Calculated properties

According to transition-state theory on ωB97M-V//r2SCAN+rVV10, the reaction O-H* + SiMe3(NEt2) → O-SiMe3* + HNEt2 (SiMe3(NEt2) = (diethylamino)trimethylsilane) on amorphous HfO2 with 6.7 OH/nm² (A = 1.19 nm², P = 10 Pa) (remark: r2SCAN+rVV10 missed its lab check on sticking probabilities; one patch of a glass that a learned potential made; the saddle covers only part of the step) has a common logarithm of the net per-site reaction rate in s⁻¹ at 150 °C, competition from other reactions ignored of -1.8, a common logarithm of the net per-site reaction rate in s⁻¹ at 250 °C, competition from other reactions ignored of -2.2, a common logarithm of the net per-site reaction rate in s⁻¹ at 350 °C, competition from other reactions ignored of -2.5 and a common logarithm of the net per-site reaction rate in s⁻¹ at 450 °C, competition from other reactions ignored of -2.7.
At the LAK on r2SCAN geometries level, a Zn atom (bonded to 4 O at 1.92 to 2.02 Å) in In-Ga-Zn oxide (amorphous, 3:1:2 metal atomic ratio) (defect-free, melt-quenched sample 2) (remark: such values missed their lab check; a learned potential made the glass) shows a nuclear quadrupole coupling constant C_Q of ⁶⁷Zn of 11.2 MHz.